* francium iron fluoride (FrFeF3) in C2/c, bands: r2scan: constrained RPA (on r2SCAN's bands without spin) constrained-RPA on-site interaction U for the frontier d manifold 7.7 eV, on-site exchange interaction J of the frontier d bands in the constrained random-phase approximation 0.61 eV, U/W (cRPA, frontier d bands) 2.33
* CuGeO3 in Pnma, bands: r2scan: constrained RPA (on r2SCAN's bands without spin) constrained-RPA on-site interaction U for the frontier d manifold 3.1 eV, U/W (cRPA, frontier d bands) 1.85, energy needed to transfer an electron from one ion to another, normalized by its orbitals' broadening from hopping 2.01
* copper zinc oxide (Cu2ZnO3) in I-4m2, bands: pbesol: constrained RPA (on PBEsol's bands without spin) constrained-RPA on-site interaction U for the frontier d manifold 2.4 eV, U/W (cRPA, frontier d bands) 1.55, energy needed to transfer an electron from one ion to another, normalized by its orbitals' broadening from hopping 1.47
* Cu(OH)F in Pc: constrained RPA (on PBEsol's bands without spin) constrained-RPA on-site interaction U for the frontier d manifold 1.9 eV, U/W (cRPA, frontier d bands) 1.27, energy needed to transfer an electron from one ion to another, normalized by its orbitals' broadening from hopping 1.46
* Cs2CoO3 in C2/m, bands: r2scan: constrained RPA (on r2SCAN's bands without spin) constrained-RPA on-site interaction U for the frontier d manifold 4.2 eV, on-site exchange interaction J of the frontier d bands in the constrained random-phase approximation 0.33 eV, U/W (cRPA, frontier d bands) 1.63, energy needed to transfer an electron from one ion to another, normalized by its orbitals' broadening from hopping 2.97
* TiBr2Cl in Cmcm, bands: r2scan: constrained RPA (on r2SCAN's bands without spin) constrained-RPA on-site interaction U for the frontier d manifold 3.5 eV, on-site exchange interaction J of the frontier d bands in the constrained random-phase approximation 0.39 eV, U/W (cRPA, frontier d bands) 3.37, energy needed to transfer an electron from one ion to another, normalized by its orbitals' broadening from hopping 2.44
* cesium cobalt fluoride (Cs2CoF6) in Fm-3m: constrained RPA (on PBEsol's bands without spin) constrained-RPA on-site interaction U for the frontier d manifold 5.6 eV, on-site exchange interaction J of the frontier d bands in the constrained random-phase approximation 0.40 eV, U/W (cRPA, frontier d bands) 2.46, energy needed to transfer an electron from one ion to another, normalized by its orbitals' broadening from hopping 30.25
* cadmium chromium fluoride (CdCrF6) in R-3, bands: r2scan: constrained RPA (on r2SCAN's bands without spin) constrained-RPA on-site interaction U for the frontier d manifold 5.7 eV, on-site exchange interaction J of the frontier d bands in the constrained random-phase approximation 0.49 eV, U/W (cRPA, frontier d bands) 22.83, energy needed to transfer an electron from one ion to another, normalized by its orbitals' broadening from hopping 20.38
* sodium silver zirconium fluoride (NaAgZr2F11) in P-1, bands: r2scan: constrained RPA (on r2SCAN's bands without spin) constrained-RPA on-site interaction U for the frontier d manifold 4.1 eV, U/W (cRPA, frontier d bands) 30.19, energy needed to transfer an electron from one ion to another, normalized by its orbitals' broadening from hopping 28.00
* TbCrO4 in Cmc21, bands: r2scan: constrained RPA (on r2SCAN's bands without spin) constrained-RPA on-site interaction U for the frontier d manifold 2.8 eV, on-site exchange interaction J of the frontier d bands in the constrained random-phase approximation 0.35 eV, U/W (cRPA, frontier d bands) 1.84, energy needed to transfer an electron from one ion to another, normalized by its orbitals' broadening from hopping 1.79
* Cu3Cd(OH)6Cl2 in R-3m: constrained RPA (on PBEsol's bands without spin) constrained-RPA on-site interaction U for the frontier d manifold 2.7 eV, U/W (cRPA, frontier d bands) 2.21, energy needed to transfer an electron from one ion to another, normalized by its orbitals' broadening from hopping 1.94
* cubic perovskite CsMnCl3: constrained RPA (on PBEsol's bands without spin) constrained-RPA on-site interaction U for the frontier d manifold 4.7 eV, on-site exchange interaction J of the frontier d bands in the constrained random-phase approximation 0.49 eV, U/W (cRPA, frontier d bands) 2.13, energy needed to transfer an electron from one ion to another, normalized by its orbitals' broadening from hopping 4.17
* magnesium vanadium oxide (MgV2O5) in Cmcm: constrained RPA (on PBEsol's bands without spin) constrained-RPA on-site interaction U for the frontier d manifold 2.5 eV, U/W (cRPA, frontier d bands) 2.34, energy needed to transfer an electron from one ion to another, normalized by its orbitals' broadening from hopping 2.61
* barium scandium ruthenium oxide (Ba2ScRuO6) in Fm-3m, bands: r2scan: constrained RPA (on r2SCAN's bands without spin) constrained-RPA on-site interaction U for the frontier d manifold 2.5 eV, on-site exchange interaction J of the frontier d bands in the constrained random-phase approximation 0.21 eV, U/W (cRPA, frontier d bands) 2.05, energy needed to transfer an electron from one ion to another, normalized by its orbitals' broadening from hopping 2.74